Simulation summary

[DFT-r2SCAN] Ge4 Ni4 Zr3 [Immm], biaxially strained by +1.2% in the (001) plane: atomic volume = 15.2 Å³ per atom
[SevenNet-l3i5 (machine-learned potential)] HgCu8 [I4/mmm]: atomic volume = 13.0 Å³ per atom